DFT results

formula & case & functional & remark & nuclear quadrupole coupling constant C_Q of ¹⁷O [MHz] & asymmetry η_Q of the quadrupole coupling tensor \\
\hline
melt-quenched amorphous InGaZnO₄ (quench rate 270 K/ps) & O atom (bonded to 2 In and 2 Zn at 1.91 to 2.25 Å), melt-quench model no. 1, without defects & r²SCAN & such values missed their lab check; a learned potential made the glass & 1.71 & 0.77 \\